N12 run on Nb₈Ni₃Ru (C2/m), -3% isotropic strain within the (001) plane finished: density of electronic states g(E) within roughly 0.4 eV on either side of the Fermi level = 1.002 states/eV per atom, E(ε) − E(0) = 24.59 meV/atom, direction-averaged in-plane stress σ_ip (positive for tension) = -7.665 GPa
HSE06 run on HfTiW₄ (F-43m) finished: density of electronic states g(E) within roughly 0.4 eV on either side of the Fermi level = 0.307 states/eV per atom, Γ-point frequency of the computational cell's topmost phonon branch = 280.4 cm-1
r2SCAN+D3(BJ) run on InSb (Cmcm), +3.6% isotropic strain within the (010) plane finished: density of electronic states g(E) within roughly 0.4 eV on either side of the Fermi level = 0.411 states/eV per atom
PBEsol run on La₂Co₄Sb₃As (Amm2) finished: density of electronic states g(E) within roughly 0.4 eV on either side of the Fermi level = 0.723 states/eV per atom, DOS spin polarization near E_F = -30.19 %, G_VRH = 54.41 GPa, Hill Young's modulus E_H = 140.2 GPa, Γ-point frequency of the computational cell's topmost phonon branch = 273.6 cm-1, maximum site-projected spin moment = 0.809 Bohr magnetons